First-principles data

Calculations on rhombohedral Ti$_2$Mn$_3$Fe [R$\bar{3}$m] with SevenNet-0 (machine-learned potential) yield a volume of 12.6 Å³/atom.
Calculations on tetragonal MoIr$_2$Al [P4/mmm] with r²SCAN yield a calculated band gap of 0.00 eV.
With DFT-LDA, we obtain for Ti2WCu [P4/mmm] an energy of formation of -0.10 eV/atom.
Calculations on tetragonal K$_2$Ca$_2$SbBi [P4mm] with SCAN yield a volume of 39.7 Å³/atom.
With MACE-MPA-0 (machine-learned potential), we obtain for tetragonal CuZr$_3$N$_4$ [I4/mmm] a shear modulus (Hill average) of 82.31 GPa, a Young's modulus (Hill average) of 214.1 GPa, an elastic constant C11 of 316.4 GPa, an elastic constant C12 of 146.9 GPa, an elastic constant C13 of 121.8 GPa and an elastic constant C33 of 227.4 GPa.
With r²SCAN+D3(BJ)-ATM, we obtain for orthorhombic Mg$_2$ZnCdPt$_2$O$_8$ [Imm2] an energy of formation of -1.59 eV/atom.
With PET-MAD-S 1.6+D3(BJ) (machine-learned potential), we obtain for trigonal MgCd$_4$Hg$_3$S$_8$ [P3m1] a volume of 24.9 Å³/atom.
With r²SCAN, we obtain for monoclinic Zr$_4$V$_3$CrGe$_4$ [C2/m] a lattice constant a of 5.274 Å, a lattice constant b of 14.39 Å, a lattice constant c of 5.274 Å, a density of 7.136 g/cm³, a mean distance to the nearest neighbour of 2.640 Å and a β of the conventional cell of 90.36 °.
With rVV10, we obtain for trigonal Hf$_2$SnPtSe$_8$ [P3m1] (on the lattice of Hf2SnPtS8) (remark: without LO-TO splitting) a top optical phonon of 261 cm-1.
With PET-OMat-S (machine-learned potential), we obtain for Y4ZnAl3 [P4/mmm] a lowest optical phonon at the zone centre (negative if imaginary) of 58.10 cm⁻¹.
Calculations on trigonal Ba$_3$SSe$_2$ [P$\bar{3}$m1] (on the lattice of Pb3SSe2) with HSE yield a calculated band gap of 2.43 eV.
Calculations on trigonal MgBeZn$_2$S$_4$ [P3m1] with PET-OMat-S (machine-learned potential) yield a lowest optical phonon at the zone centre (negative if imaginary) of 58.40 cm⁻¹.